Calculated properties

amorphous Al2O3 with no adsorbates or capping groups, etch step CHF3(g) → CF2 (near the surface, with no covalent bond to it) + F (on 1 Al) + H (on 1 O) (CHF3 breaking its C-F bond), simulation box with 1.11 nm² in-plane area
functional: HSE06-D3(BJ)//r2SCAN+rVV10
remark: not checked against measurements; one patch of a glass that a learned potential made
pre-reaction adsorption energy (negative = favorable): -0.52 eV
relative energy of the product (separated reactants = 0): -0.17 eV

bare Ir(111), O atom (bonded to C; O-C 1.18 Å; one of 4 alike) of intact adsorbed dicobalt hexacarbonyl tert-butylacetylene, coverage 0.63 per nm²
functional: RPBE ΔSCF on r2SCAN+rVV10 geometries
remark: its lab check passed, but had no case like this; partly dissociated, with a bond stretched by over 18%; at best metastable, as a reacted form is lower
O 1s core-level binding energy (CLBE, Fermi-level reference, aligned to one measured peak): 530.93 eV

O vacancy near an interface of the Hf0.5Zr0.5O2/SiO2/Si(001) stack, 4.6 Å into the amorphous Hf0.5Zr0.5O2 from interface 2, the first interface of SiO2 with Hf0.5Zr0.5O2, at a site bonded to 2 Hf + 1 Zr
functional: HSE06
remark: one site in one model
total spin magnetic moment (q = 0): 0.00 Bohr magnetons
min. Zr-Hf distance across vacancy (charge state 0): 3.14 Å

F-for-H exchanged 4H-SiC(000-1) (6.1 per nm²) starting from one H on every top C, removal of one surface atom as SiF4(g), periodic surface cell, 0.98 nm² in area
functional: rev-vdW-DF2//r2SCAN+rVV10
remark: not checked against measurements; a rebuilt layer, which a real surface needn't reach; an upper bound; on the hexagonally stacked one of this polytype's two terraces
energy of removal at the most favourable site found, using surface ligands where any are needed: 8.61 eV